Calculated properties

When Ca₃As₂O₈ (space group R3̄m) is calculated with HSE06@PBE, the calculated band gap is 6.04 eV.
When CuIn₂S₄ (space group I4₁/amd) is calculated with DFT (PBEsol) (remark: doubtful), the electronic density of states near the Fermi level (within about 0.4 eV) is 0.527 states/eV per atom.